First-principles data

According to r2SCAN+rVV10, the reaction Zn-O + HBr → Zn-Br + H-O of one molecule with one Zn-O bond in InGaZnO4 (amorphous) (at one 2.05 Å bond picked for a low transition state, with the attacked Zn bonded to 4 O, and the leaving O to 2 Ga and 2 Zn at angles of 99°, 113° and 126° to the bond, in the product) (remark: a learned potential made the glass; other bonds change too; the molecule falls apart with no barrier) has a Bader charge of the attacked Zn of 1.24 e, a Bader charge of the leaving O of -1.30 e, a Bader charge of the molecule's Br of -0.58 e and a Bader charge of the transferred H of 0.60 e.